formula; space group; measured; functional; electronic permittivity; lowest optical vibration at Γ [cm⁻¹]; highest vibration at Γ, with the longitudinal shift [cm⁻¹]
orthorhombic Ga2SrAs2O; Pmn21; -; r2SCANh; 7.34; 52; 615
MoSe2; R3m; MoSe2 (2H, P63/mmc): electronic permittivity = 17.1 (in the basal plane, infrared reflectivity); HSE06+D3; 13.52; 183; 378